Computed values

formula  symmetry  case  method  calculated band gap [eV]
LaGdCo6B4  P6/mmm  -  BEEF-vdW  0.00
CsRbGeBr4  I4mm, No. 107  -1% biaxial strain in the (110) plane  GW (G0W0 from r²SCAN)  2.21